Calculated properties

When the band of the antisymmetric N-C stretch of CH3 bonded to N (mixed with the antisymmetric Si-O stretch of O bonded to two Si; the lower in wavenumber of 2 such; one mode per cell) at the reacting site after the step O-H* + SiMe2(NMe2)2 → O-SiMe(NMe2)2* + CH4 on amorphous SiO2 surface with 4.1 OH groups per nm² (supercell cross-section 1.5 nm²) is calculated with rev-vdW-DF2 (remark: not checked against measurements; one small patch, and a learned potential made the glass; the product may have lower forms), the IR intensity per cell from the dynamic dipole normal to the surface is 200 km/mol.